Within r2SCAN+rVV10, AlEr<sub>2</sub>Si<sub>3</sub> (space group Pnma) (partner: Mg(0001), face: (0 1 0)) is found to have a DFT (r2SCAN+rVV10) work of adhesion to the magnesium (0001) surface of 1.65 J m-2.